First-principles data

compound; symmetry; method; remark; harmonic average of the effective mass of holes over crystal directions [m_e]
AuRbS2; P4/mbm; GGA-PBEsol; doubtful; 7.204